Computed values

crystal; space group; functional; result
Ta3SI7; P3m1; r2SCAN+rVV10; cell volume per atom 30.5 Å^3/atom
trigonal UCdRbBr₆; P3̄1c; r2SCAN+U; "electric field gradient (EFG) V_zz at rubidium nuclei -0.97 ×10²¹ V/m²; rubidium electric field gradient (EFG) asymmetry parameter 0.00; abs(C_Q) for Rb 3.13 MHz; Rb NQR frequency ν_NQR (highest line) 1.57 MHz; electric field gradient (EFG) V_zz at cadmium nuclei -0.73 ×10²¹ V/m²; cadmium electric field gradient (EFG) asymmetry parameter 0.00"
orthorhombic EuGe; Cmcm; r2SCAN; density of states at the Fermi level 0.76 per eV per atom
MgPtZn2; Fm-3m; r2SCAN; "shortest Mg–Zn bond length 2.68 Å; shortest Pt–Zn bond length 2.68 Å"
CsYVCl6; P312; r2SCAN+U+rVV10; mean combined spin moment of each V atom and the polarization it induces 3 μB
Gd7Ti8O26; P1; r2SCAN+U; "logarithmic volume derivative of the magnetic moment 0.03; bulk modulus B 123 GPa"
monoclinic ordered Zn₂Zr₀.₅Ti₀.₅O₄; C2/m; r2SCAN+SOC; "valence-band spin splitting 0.00 meV; valence-band spin-splitting constant 0.00 eV Å; conduction-band spin splitting 0.00 meV; spin-splitting coefficient α for conduction electrons 0.00 eV Å"
monoclinic YAgTlCl₅; C2/c; r2SCAN+rVV10; "avg. Bader vol. (Tl) 30.7 Å3; avg. Bader vol. (Ag) 22.5 Å3; avg. Bader vol. (Y) 13.9 Å3; avg. Bader vol. (Cl) 31.3 Å3"